With DFT-LDA, we obtain for Cs2NaSbBr6 (#225) a calculated VBM–CBM gap of 2.3 eV. Calculations on MgSbAs (#24) with HSE12s yield an average volume per atom of 27 A^3/atom. With DFT (PBEsol), we obtain for intermetallic Ti3IrAgIn3 (#174) a Voigt–Reuss–Hill shear modulus of 61.50 GPa, a VRH-averaged elastic modulus E of 156.9 GPa, a C11 of 189.3 GPa, a C12 of 76.34 GPa, a C13 of 82.03 GPa and a C33 of 187.4 GPa. Calculations on intermetallic Ti2In (#63) ((001)-plane biaxial strain: -2.25%, cell clamped out of plane) with r²SCAN+SOC yield a density of states N(E) averaged over approximately EF ± 0.2 eV of 0.798 states/eV per atom, a strain energy per atom of 17.40 meV atom⁻¹ and a mean in-plane stress (negative in compression) of -7.223 GPa. Calculations on ε-tricobalt nitride with DFT (PBEsol) yield an average volume per atom of 9 A^3/atom. Calculations on Cd2SiTe4 (I-42m) with DFT-LDA yield a calculated minimum direct band gap of 1.490 eV. With AM05, we obtain for the zinc molybdenum nitride ZnMoN2 (#194) (remark: doubtful: the gap is so narrow that the bands may be inverted) a hole conductivity effective mass (directional harmonic mean) of 0.789 m₀. Calculations on Ag2In2SeSTe2 (#1) with MACE-MPA-0+D3(BJ) (machine-learned potential) yield a formation energy from the elements of -0.3 eV/atom. With DFT (PBEsol), we obtain for intermetallic Zr10AgAu (#12) an elastic Debye temperature θD of 223.7 K. With vdW-DF2, we obtain for the lanthanum nickel phosphide LaNi2P2 (#139) (6 GPa) a density of states N(E) averaged over approximately EF ± 0.2 eV of 0.447 states/eV per atom. With DFT (PBEsol), we obtain for intermetallic HfAuMg2 (#216) (remark: without LO-TO splitting) a maximum zone-center phonon frequency (no LO-TO splitting) of 290 1/cm. With DFT (PBEsol), we obtain for Mg3Ca (Fm-3m) (on the lattice of Mg3La) (remark: doubtful: the k-mesh, or the interpolation on it, may be too coarse) a density of states N(E) averaged over approximately EF ± 0.2 eV of 0.595 states/eV per atom and an average vF of 6.246 10⁵ m/s.